DFT results

hydroxylated α-Al₂O₃(0001), with 15.3 bridging OH per nm², reaction O-H* + GeH4 → O-GeH3* + H2 (first ligand exchange), 1.37 nm² cell; transition-state theory on r2SCAN+rVV10 (remark: this method missed its lab check on barriers); log10 surface reaction rate constant (s⁻¹, from the adsorbed state, 300 °C): -6.6; log10 surface reaction rate constant (s⁻¹, from the adsorbed state, 400 °C): -4.0